Calculated properties

PW91 predicts that a freestanding sheet of molybdenum telluride (MoTe2) has an ionization potential of 4.95 eV.

DFT (PBEsol) gives a freestanding sheet of BiSbTe3 an ionization potential of 5.17 eV.

DFT-LDA gives a sheet of Ge2SeTe (+0.5% biaxial strain in its plane) an ionization potential of 4.58 eV.

HSE06@PBE gives a sheet of BiCl3 (+2.4% biaxial strain in its plane) an ionization potential of 8.32 eV.

hybrid DFT (HSE06) predicts that a sheet of W2Se3S (+0.5% biaxial strain in its plane) (remark: doubtful) has an ionization potential of 5.78 eV.

DFT (r2SCAN) gives a freestanding sheet of GeSSe an ionization potential of 5.90 eV.

DFT (PBE) predicts that a sheet of ZrTiSn2S8 (+2% biaxial strain in its plane) has an ionization potential of 6.61 eV.

HSE06@PBE predicts that a freestanding sheet of tin oxide (SnO2) has an ionization potential of 9.70 eV.

rVV10 predicts that a sheet of Bi2Al2As3Cl3 (remark: doubtful) has an ionization potential of 5.41 eV.

vdW-DF2 gives a freestanding sheet of HfSSe an ionization potential of 6.19 eV.

HSE06@PBE gives a freestanding sheet of Bi5SbSe9 an ionization potential of 6.16 eV.

DFT (PBEsol) gives a freestanding sheet of GeTe an ionization potential of 4.11 eV.

DFT (r2SCAN) gives a freestanding sheet of MoSeTe an ionization potential of 5.19 eV.

hybrid DFT (HSE06) predicts that a freestanding sheet of SnAs2Se4 (in the SnSc2Se4 lattice) (remark: doubtful) has an ionization potential of 5.04 eV.

hybrid DFT (HSE06) gives a sheet of GeBiSbTe4 an ionization potential of 5.39 eV.

RPBE predicts that a freestanding sheet of ordered Sn0.5Ge0.5SSe (remark: doubtful) has an ionization potential of 6.14 eV.